DFT results

crystal, symmetry, theory, remark, result
monoclinic SeBr3, "Cm, monoclinic", PBEsol+D3, -, reciprocal of the direction-averaged inverse hole effective mass 2.591 mₑ
ZnSnBi2, Fm-3m, HSE06, doubtful: it includes the strain energy of another functional's geometry, E_f 0.20 eV per atom
ZrSi5C3Ge3, P3m1, r2SCAN, -, E_f 0.19 eV per atom
trigonal Cd2Be4Se3Te3, "P3m1, trigonal", MS-B86bl, -, E_f -0.47 eV per atom